First-principles data

Ba₇YAu₂Ga₂ intermetallic in I4/mmm, No. 139, short dopant–dopant distance by r2SCAN meta-GGA -> shortest distance between the two Y atoms 3.467 Å
YMg7C8N16 in C2/m, middle pair by r2SCAN meta-GGA -> shortest distance between the two Y atoms 4.279 Å